Calculated properties

| compound | symmetry | method | volume [A^3/atom] |
|---|---|---|---|
| strontium lanthanum silver selenide SrLaAgSe3 | #12 | DFT-r2SCAN | 28.2 |
| intermetallic ScHfZr3 | #8 | rev-vdW-DF2 | 22.6 |